{"formula": "dissociation of adsorbed COOH into adsorbed CO and OH on the Si-terminated CoSi2(111) surface", "xc": "harmonic transition-state theory on r2SCAN+rVV10//rev-vdW-DF2", "remark": "the same calculation in rev-vdW-DF2 missed its lab check on barriers", "log10(k_f/s⁻¹) at 200 °C": 4.6, "log10(k_f/s⁻¹) at 300 °C": 6.1, "log10(k_f/s⁻¹) at 400 °C": 7.2, "300 °C reverse rate constant per site at unit coverages, log10(k/s⁻¹)": -3.3}
{"formula": "H-transfer step from adsorbed W(OH)Cl4 to the W(110) surface, W(OH)Cl4* → WOCl4* + H*", "xc": "harmonic transition-state theory on r2SCAN+rVV10//rev-vdW-DF2", "remark": "the same calculation in rev-vdW-DF2 missed its lab check on barriers", "log10(k_f/s⁻¹) at 200 °C": 6.5, "log10(k_f/s⁻¹) at 300 °C": 7.7, "log10(k_f/s⁻¹) at 400 °C": 8.6, "300 °C reverse rate constant per site at unit coverages, log10(k/s⁻¹)": -1.2}
{"formula": "Al(CH3)3Cl* decomposition to Al(CH3)2Cl* + CH3* on an Al-terminated γ-TiAl(110) slab", "xc": "harmonic transition-state theory on rev-vdW-DF2", "remark": "this method missed its lab check on barriers", "log10(k_f/s⁻¹) at 200 °C": 9.0, "log10(k_f/s⁻¹) at 300 °C": 9.6, "log10(k_f/s⁻¹) at 400 °C": 10.0, "300 °C reverse rate constant per site at unit coverages, log10(k/s⁻¹)": 5.0}
{"formula": "H-transfer step from adsorbed CH3CH2OH to the Co(0001) surface, CH3CH2OH* → CH2CH2OH* + H*", "xc": "harmonic transition-state theory on optB88-vdW//rev-vdW-DF2", "remark": "the same calculation in rev-vdW-DF2 missed its lab check on barriers", "log10(k_f/s⁻¹) at 200 °C": 3.4, "log10(k_f/s⁻¹) at 300 °C": 4.8, "log10(k_f/s⁻¹) at 400 °C": 5.9, "300 °C reverse rate constant per site at unit coverages, log10(k/s⁻¹)": 7.0, "log10 γ at 300 °C, γ = reaction probability per gas-surface collision": -5.6}
{"formula": "the reaction CH3CHCH2* → CH3CHCH* + H* on Ru(10-15)", "xc": "harmonic transition-state theory on r2SCAN+rVV10//rev-vdW-DF2", "remark": "the same calculation in rev-vdW-DF2 missed its lab check on barriers", "log10(k_f/s⁻¹) at 200 °C": 8.1, "log10(k_f/s⁻¹) at 300 °C": 9.0, "log10(k_f/s⁻¹) at 400 °C": 9.6, "300 °C reverse rate constant per site at unit coverages, log10(k/s⁻¹)": 6.9, "log10 γ at 300 °C, γ = reaction probability per gas-surface collision": 0.0}
{"formula": "CH3CCHC(CH3)O_ads → CH3CCHCCH3_ads + O_ads on aluminum-terminated RuAl(100)", "xc": "harmonic transition-state theory on RPBE//rev-vdW-DF2", "log10(k_f/s⁻¹) at 200 °C": 7.0, "log10(k_f/s⁻¹) at 300 °C": 8.1, "log10(k_f/s⁻¹) at 400 °C": 8.9, "300 °C reverse rate constant per site at unit coverages, log10(k/s⁻¹)": 3.4}
{"formula": "surface reaction CH2CCC(ads) → CH2C(ads) + C2(ads) on Ni/Si-terminated NiSi(111) with preadsorbed Si at a coverage of 13.0 nm⁻²", "case": "simulation cell of 1.16 nm² in the surface plane", "xc": "harmonic transition-state theory on optB88-vdW//rev-vdW-DF2", "remark": "the same calculation in rev-vdW-DF2 missed its lab check on clean surfaces' barriers; the surface itself rearranges", "log10(k_f/s⁻¹) at 200 °C": -1.2, "log10(k_f/s⁻¹) at 300 °C": 1.5, "log10(k_f/s⁻¹) at 400 °C": 3.4, "300 °C reverse rate constant per site at unit coverages, log10(k/s⁻¹)": 2.9}
{"formula": "CH3CHCH_ads → CH3CHC_ads + H_ads on aluminum-terminated Al3Ti(110)", "xc": "harmonic transition-state theory on optB88-vdW//rev-vdW-DF2", "remark": "the same calculation in rev-vdW-DF2 missed its lab check on barriers", "log10(k_f/s⁻¹) at 200 °C": 10.1, "log10(k_f/s⁻¹) at 300 °C": 10.6, "log10(k_f/s⁻¹) at 400 °C": 11.0, "300 °C reverse rate constant per site at unit coverages, log10(k/s⁻¹)": 10.3}
{"formula": "reaction Al(EtCp)I2* → Al(EtCp)I* + I* on Al/Ir-terminated IrAl(110)", "xc": "harmonic transition-state theory on optB88-vdW//rev-vdW-DF2", "remark": "the same calculation in rev-vdW-DF2 missed its lab check on barriers; the barrier may be too low, as DFT didn't follow the whole path; the barrier may be far too high, as the path may not begin at the reactant's lowest pose", "log10(k_f/s⁻¹) at 200 °C": 9.2, "log10(k_f/s⁻¹) at 300 °C": 10.0, "log10(k_f/s⁻¹) at 400 °C": 10.5, "300 °C reverse rate constant per site at unit coverages, log10(k/s⁻¹)": 6.8, "log10 γ at 300 °C, γ = reaction probability per gas-surface collision": 0.0}
{"formula": "cyclo[CH2CH2CH2CH2CH]* → cyclo[CH2CH2CH2CHCH]* + H* on Mo(111)", "xc": "harmonic transition-state theory on optB88-vdW//rev-vdW-DF2", "remark": "the same calculation in rev-vdW-DF2 missed its lab check on barriers", "log10(k_f/s⁻¹) at 200 °C": 10.7, "log10(k_f/s⁻¹) at 300 °C": 11.1, "log10(k_f/s⁻¹) at 400 °C": 11.4, "300 °C reverse rate constant per site at unit coverages, log10(k/s⁻¹)": 5.6}
{"formula": "the reaction Co(Me-amd)* → Co* + Me-amd* on Co/Si-terminated CoSi(100)", "case": "Me-amd: N,N'-dimethylacetamidinate", "xc": "harmonic transition-state theory on optB88-vdW//rev-vdW-DF2", "remark": "the same calculation in rev-vdW-DF2 missed its lab check on barriers", "log10(k_f/s⁻¹) at 200 °C": 6.5, "log10(k_f/s⁻¹) at 300 °C": 7.7, "log10(k_f/s⁻¹) at 400 °C": 8.4, "300 °C reverse rate constant per site at unit coverages, log10(k/s⁻¹)": 10.0}
{"formula": "SiH2OC(CH3)(CHC(CH3)(O))* → SiHOC(CH3)(CHC(CH3)(O))* + H* on the Ru/Si-terminated (110) surface of CsCl-type RuSi", "xc": "harmonic transition-state theory on RPBE//rev-vdW-DF2", "log10(k_f/s⁻¹) at 200 °C": 8.8, "log10(k_f/s⁻¹) at 300 °C": 9.6, "log10(k_f/s⁻¹) at 400 °C": 10.2, "300 °C reverse rate constant per site at unit coverages, log10(k/s⁻¹)": 10.7}
{"formula": "ring cleavage of surface-bound cyclo[C(C)CCHCHCH] to give the open-chain species CCHCHCHCC* on Ir(111)", "xc": "harmonic transition-state theory on optB88-vdW//rev-vdW-DF2", "remark": "the same calculation in rev-vdW-DF2 missed its lab check on barriers", "log10(k_f/s⁻¹) at 200 °C": 4.3, "log10(k_f/s⁻¹) at 300 °C": 6.0, "log10(k_f/s⁻¹) at 400 °C": 7.2, "log10(k_rev/s⁻¹) at 300 °C": 2.3}
{"formula": "reaction Ti(N(CH3)2)Cl2* → TiCl2* + N(CH3)2* on Si/Ti-terminated C54-TiSi2(131) (axes a < b < c)", "xc": "harmonic transition-state theory on RPBE//rev-vdW-DF2", "log10(k_f/s⁻¹) at 200 °C": -1.6, "log10(k_f/s⁻¹) at 300 °C": 0.7, "log10(k_f/s⁻¹) at 400 °C": 2.3, "300 °C reverse rate constant per site at unit coverages, log10(k/s⁻¹)": 0.3}
{"formula": "reaction Al(iPr-amd)Cl* → AlCl* + iPr-amd* on Al-terminated θ-CuAl2(001)", "case": "iPr-amd: N,N'-diisopropylacetamidinate", "xc": "harmonic transition-state theory on rev-vdW-DF2", "remark": "this method missed its lab check on barriers", "log10(k_f/s⁻¹) at 200 °C": 4.5, "log10(k_f/s⁻¹) at 300 °C": 6.1, "log10(k_f/s⁻¹) at 400 °C": 7.3, "300 °C reverse rate constant per site at unit coverages, log10(k/s⁻¹)": 7.5}
{"formula": "Ni(CO)2* dissociation into Ni(CO)* and CO* on Ni(111)", "xc": "harmonic transition-state theory on RPBE//rev-vdW-DF2", "log10(k_f/s⁻¹) at 200 °C": 10.4, "log10(k_f/s⁻¹) at 300 °C": 10.8, "log10(k_f/s⁻¹) at 400 °C": 11.0, "300 °C reverse rate constant per site at unit coverages, log10(k/s⁻¹)": 10.9}
{"formula": "the reaction CH3N(CH3)CH2C(CH2)O* → CH3N(CH2)CH2C(CH2)O* + H* on Cu(111)", "xc": "harmonic transition-state theory on RPBE//rev-vdW-DF2", "log10(k_f/s⁻¹) at 200 °C": 4.0, "log10(k_f/s⁻¹) at 300 °C": 5.5, "log10(k_f/s⁻¹) at 400 °C": 6.6, "300 °C reverse rate constant per site at unit coverages, log10(k/s⁻¹)": 13.1}
{"formula": "reaction Rh(C2H4)2(acac)* → Rh(CH3C(O)CHC(CH2)O)(C2H4)2* + H* on Rh(111) precovered with 23.5 B per nm²", "case": "1.57 nm² cell, acac: acetylacetonate", "xc": "harmonic transition-state theory on RPBE//rev-vdW-DF2", "remark": "an adsorbed state may be short-lived; the layer has a lower arrangement that the search missed; the search may have missed a lower arrangement of the layer; the reactant is unbound in this method, so this means little", "log10(k_f/s⁻¹) at 200 °C": 1.8, "log10(k_f/s⁻¹) at 300 °C": 3.6, "log10(k_f/s⁻¹) at 400 °C": 4.9}
{"formula": "reaction SiBr* → Br* + Si* on Mo/Si-terminated tetragonal MoSi2(110)", "xc": "harmonic transition-state theory on rev-vdW-DF2", "remark": "this method missed its lab check on barriers", "log10(k_f/s⁻¹) at 200 °C": 12.0, "log10(k_f/s⁻¹) at 300 °C": 12.1, "log10(k_f/s⁻¹) at 400 °C": 12.1, "300 °C reverse rate constant per site at unit coverages, log10(k/s⁻¹)": 8.3}
{"formula": "dissociation of adsorbed Mo(NH2)F4 into adsorbed Mo(NH)F4 and H on Mo/N-terminated β-Mo2N(001)", "xc": "harmonic transition-state theory on r2SCAN+rVV10//rev-vdW-DF2", "remark": "the same calculation in rev-vdW-DF2 missed its lab check on barriers; may include the slab's own magnetism", "log10(k_f/s⁻¹) at 200 °C": -2.0, "log10(k_f/s⁻¹) at 300 °C": 0.7, "log10(k_f/s⁻¹) at 400 °C": 2.5}
{"formula": "CH3NH* fragmentation step giving CH3* + NH* on a RhAl(110) slab with an Al/Rh mixed termination", "xc": "harmonic transition-state theory on RPBE//rev-vdW-DF2", "log10(k_f/s⁻¹) at 200 °C": -5.0, "log10(k_f/s⁻¹) at 300 °C": -1.8, "log10(k_f/s⁻¹) at 400 °C": 0.4, "300 °C reverse rate constant per site at unit coverages, log10(k/s⁻¹)": -2.9}
{"formula": "scission of CH3CCH* into CH3CC* and H* on the (011) face of PtSi terminated by Si (axes b < a < c)", "xc": "harmonic transition-state theory on r2SCAN+rVV10//rev-vdW-DF2", "remark": "the same calculation in rev-vdW-DF2 missed its lab check on barriers", "log10(k_f/s⁻¹) at 200 °C": -6.5, "log10(k_f/s⁻¹) at 300 °C": -2.8, "log10(k_f/s⁻¹) at 400 °C": -0.2, "300 °C reverse rate constant per site at unit coverages, log10(k/s⁻¹)": -1.3, "log10 γ at 300 °C, γ = reaction probability per gas-surface collision": 0.0}
{"formula": "decomposition of adsorbed CH3C(C)CH to adsorbed CH3CCH and adsorbed atomic carbon on Al/Ni-terminated NiAl(110)", "xc": "harmonic transition-state theory on optB88-vdW//rev-vdW-DF2", "remark": "the same calculation in rev-vdW-DF2 missed its lab check on barriers", "log10(k_f/s⁻¹) at 200 °C": 2.2, "log10(k_f/s⁻¹) at 300 °C": 4.2, "log10(k_f/s⁻¹) at 400 °C": 5.5, "300 °C reverse rate constant per site at unit coverages, log10(k/s⁻¹)": 4.0}
{"formula": "the reaction TaH2* → TaH* + H* on N-terminated ε-TaN(10-11)", "xc": "harmonic transition-state theory on r2SCAN+rVV10//rev-vdW-DF2", "remark": "the same calculation in rev-vdW-DF2 missed its lab check on barriers; no saddle, as the path falls straight to the products", "log10(k_f/s⁻¹) at 200 °C": 7.2, "log10(k_f/s⁻¹) at 300 °C": 8.1, "log10(k_f/s⁻¹) at 400 °C": 8.8, "300 °C reverse rate constant per site at unit coverages, log10(k/s⁻¹)": 8.8}